First-principles data

Within GGA-PBEsol, Ni5Ti (Cmmm, No. 65) is found to have an elastic Debye temperature of 497.0 K.
Within GGA-PBEsol, K2GeI6 (I4/m, No. 87) is found to have a formation energy of -0.96 eV/atom.
BiN2F5 (Immm, No. 71) was studied in r2SCAN+D3(BJ), where its theoretical band gap equals 2.89 eV.
GaBaO3 (Pm-3m, No. 221) was studied in DFT-LDA, where its formation energy equals -2.35 eV/atom.
Mn3Cr5Fe3Si5 (R3m) (+3% biaxial strain in the (0001) plane) was studied in GGA-PBEsol (remark: doubtful), where its spin polarisation near the Fermi level equals -44.67 %, its largest spin moment on one atom equals 2.286 μB, its energy relative to the unstrained cell equals 23.08 meV/atom and its mean in-plane stress, positive in tension equals 10.87 GPa.
Ag3Ge (Pm-3m, No. 221) was studied in r2SCAN meta-GGA, where its formation energy equals 0.15 eV/atom.
C26H12Br4GaS14 (P2_1/m, No. 11) ((001) in-plane biaxial strain of +0.8%) was studied in DFT-LDA, where its theoretical band gap equals 0.00 eV.
Within HSE06 hybrid DFT, AuIn2 (Fm-3m) (+3% biaxial strain in the (110) plane, other dimensions held) (remark: doubtful) is found to have an energy relative to the unstrained cell of 13.04 meV/atom.